DFT results

When near-interfacial V_O defect with one N atom added, a-SiO2 on a-InGaZnO4, model #2 (1.3 Å into the amorphous InGaZnO4 from interface 2) is calculated with r2SCAN (remark: one site in one model; shallow levels aren't counted; the defect moves or rebonds away from this site; includes a wider rearrangement of the stack; a more oxidized form may be more stable), the stable charge state q at E_F = E_V (amorphous InGaZnO4) is 5 e.